The (100) surface of CaPdCuGa2 [I-4m2, #119] (t_film = 4.2 Å) was studied in r²SCAN, where its surface energy equals 1.1 J/m². The (010) surface of TiW3 [Immm, #71] (t_film = 8.9 Å) was studied in r²SCAN, where its surface energy equals 3.1 J/m². Within HSE, the (100) surface of Hf2MoZn2 [Cmmm, #65] (t_film = 7.3 Å) (remark: doubtful: it includes the strain energy of another functional's geometry) is found to have a surface energy of 1.9 J/m². The (111) surface of Ca2Rh [Fm-3m, #225] (t_film = 3.9 Å) was studied in GGA-PBEsol, where its surface energy equals 0.6 J/m². The (010) surface of V3Cu [Cmmm, #65] (t_film = 9.7 Å) was studied in rMS-RPBEl (remark: doubtful: it includes the strain energy of another functional's geometry), where its surface energy equals 2.4 J/m². Within GGA-PBEsol, the (001) surface of SnF3 [Fm-3m, #225] (t_film = 13.0 Å) is found to have a surface energy of 0.1 J/m². Within HSE, the (100) surface of KIO2F2 (potassium difluorodioxoiodate) [Pca2_1, #29] (t_film = 12.4 Å) is found to have a surface energy of 0.2 J/m². Within GGA-PBEsol, the (10-10) surface of InGa3Al2N6 [P31m, #157] (t_film = 9.6 Å) is found to have a surface energy of 2.1 J/m².